First-principles data

Q: What does rev-vdW-DF2 give for a layer of atomic O on the Si-terminated CoSi2(111) surface (10.1 × 10¹⁴ O atoms/cm²) (remark: this method missed its lab check on pure metals; the thin clean slab is slightly more stable with its upper planes slid; the layer reconstructs the surface, and other reconstructions may be lower; metastable, as a structure with a displaced host atom lies lower)?
A: The mean adsorption energy per O atom (O taken from gaseous H2O minus H2, negative if exothermic) is -0.67 eV.

Q: What does r2SCAN with semicore states give for an O atom (bonded to 3 In at 2.09 to 2.15 Å) (the higher in coupling of 2 such) in In₂O₃ in the amorphous phase (melt-quench model no. 2, without defects) (remark: such values missed their lab check; a learned potential made the glass)?
A: The ¹⁷O quadrupolar coupling constant C_Q is 4.55 MHz.